Simulation summary

- AlCu (P-6m2), (11-20) surface, 5.5 Å film: DFT-PBEsol mean distance to the nearest neighbour 2.457 Å, distance between the film's outermost nuclei 4.134 Å, shortest distance between two atoms 2.442 Å
- Zr2CN (R-3m), (11-20) surface plane, thickness t = 6.6 Å: PET-OMat-S (machine-learned potential) surface energy 2.67 J/m²
- Sr2PdZnSi6 (Cm), (010) surface, 6.6 Å film: WC work function 3.54 eV
- 2H beta-gallium monoselenide, isolated sheet, 2 layers thick: PBE+D3(BJ) cleavage energy 0.30 J/m²